Within r2SCAN, interstitial O in amorphous In-Ga-Zn-O with an In:Ga:Zn atomic ratio of 3:1:2 (peroxo site, q = 0 geometry: d(O–Ga) = 1.89 Å, d(O–In) = 2.25 Å, d(O′–In) = 2.29 and 2.31 Å, EF = EC, vs. ½O2) (remark: a learned potential made the glass; not checked against measurements, and a related check on crystals missed; a single hole may be bound too weakly; one site in one model; a lower form of another sort isn't counted; the holes would rather be in the valence band) is found to have a formation energy (charge -1) of 0.76 eV.